InAl3Sc2Te8 (No. 12); r2SCAN; mean density of states in a window of roughly ±0.4 eV centred on E_F 0.366 states/eV per atom; alloy formation enthalpy from the Imma parent compounds ScIn2Te4 and ScAl2Te4 0.807 meV atom⁻¹
Cu3PdLa2As4 (No. 115), neutral interstitial oxygen atom, 30-atom cell; PBEsol; mean density of states in a window of roughly ±0.4 eV centred on E_F 0.301 states/eV per atom